Simulation summary

Calculations on Ga7AlP8 in P3m1 (-2% biaxial strain parallel to (0001)) with GFN1-xTB (tight binding) yield an elastic strain energy of 9.200 meV per atom and an average in-plane normal stress (+ tensile, − compressive) of -3.401 GPa. With PET-OMat-S (machine-learned potential), we obtain for Al2NP in P3m1 (-4.5% biaxial strain parallel to (0001)) an elastic strain energy of 39.84 meV per atom and an average in-plane normal stress (+ tensile, − compressive) of -9.940 GPa. With MACE-MPA-0 (machine-learned potential), we obtain for Ga3SbS4 in I4/mmm (-3% biaxial strain parallel to (001)) an elastic strain energy of 17.64 meV per atom and an average in-plane normal stress (+ tensile, − compressive) of -4.717 GPa. With PET-MAD-S 1.6 (machine-learned potential), we obtain for beta-elemental tin (+2% biaxial (001) strain at constant perpendicular cell length) an elastic strain energy of 7.670 meV per atom and an average in-plane normal stress (+ tensile, − compressive) of 2.113 GPa. With PET-MAD-S 1.6+D3(BJ) (machine-learned potential), we obtain for In3GaSe4 in P3m1 (+1% biaxial strain in the (0001) plane) an elastic strain energy of 1.562 meV per atom and an average in-plane normal stress (+ tensile, − compressive) of 0.870 GPa. Calculations on ScZnAlO4 in R3m (-1% biaxial strain parallel to (0001)) with DFT (PBEsol) yield an elastic strain energy of 2.340 meV per atom and an average in-plane normal stress (+ tensile, − compressive) of -3.257 GPa. Calculations on BaSrBi in I4/mmm (+2% biaxial strain parallel to (001)) with SevenNet-0 (machine-learned potential) yield an elastic strain energy of 2.324 meV per atom and an average in-plane normal stress (+ tensile, − compressive) of 0.416 GPa. Calculations on IrCoGeSi in P21 (under uniaxial strain of -1.5% in the [100] direction) with PET-OMat-S (machine-learned potential) yield an elastic strain energy of 1.556 meV per atom and an applied uniaxial stress (σ > 0 for tension) of -2.533 GPa. Calculations on SrIn2P2 in P63/mmc (+3% uniaxial strain along [0001]) with MACE-MPA-0 (machine-learned potential) yield an elastic strain energy of 6.033 meV per atom and an applied uniaxial stress (σ > 0 for tension) of 2.431 GPa. With DFT (r2SCAN), we obtain for CdIn4As4S in R3m (+1.5% biaxial strain parallel to (10-10)) an elastic strain energy of 3.892 meV per atom and an average in-plane normal stress (+ tensile, − compressive) of 1.508 GPa. With DFT (PBE), we obtain for GaAl2N3 in P3m1 (+1.5% biaxial (10-10) strain at constant perpendicular cell length) an elastic strain energy of 6.953 meV per atom and an average in-plane normal stress (+ tensile, − compressive) of 6.500 GPa. With LDA (VWN), we obtain for YGaN2 in P3m1 (-1.2% biaxial strain parallel to (0001)) (remark: doubtful: it includes the strain energy of another functional's geometry) an elastic strain energy of -1.565 meV per atom. With rigid-ion Morse (force field), we obtain for scandium sesquioxide in R-3c (under uniaxial strain of -2% in the [0001] direction) an elastic strain energy of 3.155 meV per atom and an applied uniaxial stress (σ > 0 for tension) of -4.274 GPa. With PBE+D3(BJ), we obtain for BiSbSeTe2 in Cm (+3% biaxial strain parallel to (001)) an elastic strain energy of 9.070 meV per atom and an average in-plane normal stress (+ tensile, − compressive) of 1.538 GPa. With PET-OMAD-S (machine-learned potential), we obtain for KMgAs in P4/nmm (+1.5% biaxial strain parallel to (100)) an elastic strain energy of 2.234 meV per atom and an average in-plane normal stress (+ tensile, − compressive) of 0.872 GPa. With PET-OMat-S (machine-learned potential), we obtain for double perovskite Ba2CaIrO6 (+2.4% strain along [001], no Poisson relaxation) (remark: not the ground state) an elastic strain energy of 5.215 meV per atom and an applied uniaxial stress (σ > 0 for tension) of 4.380 GPa. Calculations on Cd3Zn3STe5 in Cm (-1% biaxial strain in the (001) plane) with PET-OMAD-S (machine-learned potential) yield an elastic strain energy of 1.657 meV per atom and an average in-plane normal stress (+ tensile, − compressive) of -0.904 GPa. With SevenNet-l3i5 (machine-learned potential), we obtain for Ta2NbVO10 in Pm (under uniaxial strain of -1.5% in the [001] direction) an elastic strain energy of 1.880 meV per atom and an applied uniaxial stress (σ > 0 for tension) of -2.871 GPa. Calculations on BN in Fmm2 (-2.4% biaxial strain in the (010) plane) with rev-vdW-DF2 yield an elastic strain energy of 37.33 meV per atom and an average in-plane normal stress (+ tensile, − compressive) of -29.17 GPa. Calculations on L10 NiFe in P4/mmm (+1% strain along [100], no Poisson relaxation) with EAM (force field) yield an elastic strain energy of 1.629 meV per atom and an applied uniaxial stress (σ > 0 for tension) of 4.956 GPa. Calculations on MnFeCo in P3m1 (under uniaxial strain of +0.8% in the [11-20] direction) with MEAM (force field) yield an elastic strain energy of 0.371 meV per atom and an applied uniaxial stress (σ > 0 for tension) of 1.247 GPa. Calculations on Ni4Al2BiSb in Pm (under uniaxial strain of -0.5% in the [001] direction) with PET-OMat-S (machine-learned potential) yield an elastic strain energy of 0.109 meV per atom and an applied uniaxial stress (σ > 0 for tension) of -0.451 GPa. Calculations on Cd3In2SiO8 in Cm (-1% biaxial strain parallel to (100)) with DFT (PBE) yield an elastic strain energy of 1.470 meV per atom and an average in-plane normal stress (+ tensile, − compressive) of -1.543 GPa. Calculations on GaAlAsP in Cm (under uniaxial strain of +3% in the [100] direction) with PET-OMat-S (machine-learned potential) yield an elastic strain energy of 6.884 meV per atom and an applied uniaxial stress (σ > 0 for tension) of 3.323 GPa.